Calculated properties

Q: What does PET-OMAD-S (machine-learned potential) give for Mg2AsN3 (Cmc2_1)?
A: The Debye temperature from elastic constants is 607.4 K.

Task: estimate the DFT (LDA) result for Li2CdSiTe4 (I-42m).
Answer: Debye temperature from elastic constants 163.2 K

Q: What does DFT-PBEsol give for Sc2SbSe (R-3m)?
A: The Debye temperature from elastic constants is 341.2 K.

Q: What does DFT-PBEsol give for KTlH2Br4 (I422)?
A: The Debye temperature from elastic constants is 143.3 K.

Task: estimate the DFT-PBEsol result for Cu2S3 (Fdd2).
Answer: Debye temperature from elastic constants 325.8 K

Q: What does DFT-PBEsol give for Lu2ZnTiO6 (R-3)?
A: The Debye temperature from elastic constants is 397.5 K.

Task: estimate the DFT-PBEsol result for Rb4HClBr2 (P2/m).
Answer: Debye temperature from elastic constants 154.0 K

Q: What does DFT-PBEsol give for Cd5MgSSe5 (R3)?
A: The Debye temperature from elastic constants is 191.3 K.